## indium aluminum phosphide (InAl<sub>3</sub>P<sub>4</sub>) (P-43m, No. 215), Co in an interstitial position (Co<sub>i</sub>), atomically ordered alloy
DFT (r2SCAN) results
Bader charge of the Co atom in charge state +2: 0.53 e
Bader charge of the Co atom in charge state +1: 0.34 e
Bader charge of the Co atom in charge state 0: -0.08 e
Bader charge of the Co atom in charge state -1: -0.30 e